With HSE06 on r2SCAN geometries, we obtain for a Zn atom (bonded to 5 O; to 4 O without the defect; 2.56 Å from the defect) at interstitial H (charge +1; as a hydroxyl; nearest metals Zn at 2.2 Å, Ga at 2.4 Å, Zn at 2.6 Å, Zn at 2.7 Å and In at 2.7 Å) in amorphous InGaZnO4 (cooled at 270 K/ps) (remark: such values missed their lab check; a learned potential made the glass) a quadrupole coupling C_Q of ⁶⁷Zn of 12.3 MHz.